Simulation summary

When neutral ruthenium on the rhodium site (Ru_Rh) in Ru-Rh-Pt compound RuRh2Pt6 (space group C2/m, No. 12) (36 atoms per supercell) is calculated with DFT-HSE06, the density of electronic states g(E) within roughly 0.4 eV on either side of the Fermi level is 1.015 states/eV per atom.

We ran r²SCAN+D3(BJ)-ATM on a neutral aluminum vacancy (V_Al) in niobium aluminum carbide NbAlC (space group P4/nmm, No. 129) (48 atoms per supercell) and found that its density of electronic states g(E) within roughly 0.4 eV on either side of the Fermi level is 0.426 states/eV per atom.

We ran DFT-r2SCAN on the hafnium iron platinum antimonide Hf2FePtSb2 (space group I-42d, No. 122) (remark: without LO-TO splitting) and found that its ω_max(Γ) is 262 cm-1.

When a neutral native phosphorus interstitial (P_i) in Al6BP7 (space group R3m, No. 160) (42 atoms per supercell) is calculated with DFT-r2SCAN (remark: doubtful: a label or description may not fit the structure that was computed), the displacement d_max of the most displaced host atom is 0.771 Å.

When a neutral magnesium vacancy (V_Mg) (next to 2 Cu, 1 Ir, 5 La and 4 Mg) in Mg-La-Ir-Cu compound Mg4La2IrCu (space group Amm2, No. 38) (24-atom supercell, elemental reference states) is calculated with DFT-r2SCAN, the defect formation energy is 1.55 eV.

We ran DFT-PBEsol on the (11-20) surface of PdNi (space group P3m1) (4.0 Å film) and found that its specific surface energy is 2.10 J/m².

When Cs2RbI3Br6 (space group C2/m, No. 12) is calculated with DFT-r2SCAN, the Cs–neighbour distance averaged over the 8 closest atoms is 3.823 Å and the Rb–neighbour distance averaged over the 8 closest atoms is 3.755 Å.

When VB2F8 (space group C2/m, No. 12) is calculated with rMS-RPBEl, the computed widest band gap in the vicinity of the Fermi level is 4.569 eV and the computed E_LUMO − E_HOMO is 2.658 eV.

We ran AM05 on a neutral vanadium vacancy (Vac_V) in zirconium titanium vanadium nitride ZrTi2VN4 (space group F222, No. 22) (32-atom supercell, elemental reference states) (remark: doubtful: it includes the strain energy of another functional's geometry) and found that its defect formation energy is 1.44 eV.

When a neutral aluminum vacancy (V_Al) in Ca-Pt-Al compound CaPt3Al2 (space group P6/mmm, No. 191) (36-atom supercell, elemental reference states) is calculated with DFT-PBEsol, the defect formation energy is 2.57 eV.

When the Ba-Rh-Ir-Sn compound BaRhIrSn2 (space group F222, No. 22) is calculated with DFT-PBEsol (remark: doubtful: it relaxed to a cell whose proportions differ from the given one's by over 8%), the volume is 23.3 Å³/atom.

We ran DFT-PBEsol on the (10-10) surface plane of titanium gallium arsenide Ti6Ga2As (space group P-62m, No. 189) (slab thickness = 18.1 Å) and found that its density of electronic states g(E) within roughly 0.2 eV on either side of the Fermi level is 1.024 states/eV per atom.

When Sb substituting for Pb in a sheet of CaPb2O2Cl2 (1 in 10) is calculated with HSEsol, the computed widest band gap in the vicinity of the Fermi level is 2.320 eV, the computed E_LUMO − E_HOMO is 1.601 eV, the net μ_spin per cell is 1 Bohr magnetons and the max. atomic spin moment ms is 0.133 Bohr magnetons.

When the manganese rhodium phosphide MnRhP (space group P31m, No. 157) is calculated with DFT-PBEsol, the unit cell dimension a is 6.142 Å and the lattice parameter c is 3.511 Å.

When the niobium cobalt carbide NbCo3C4 (space group Pm-3m, No. 221) is calculated with DFT-r2SCAN, the Debye temperature derived from elastic moduli is 724.7 K.

When the titanium tantalum niobium carbide Ti2TaNbC4 (space group P4mm, No. 99) is calculated with r²SCAN-L, the density of electronic states g(E) within roughly 0.4 eV on either side of the Fermi level is 0.281 states/eV per atom.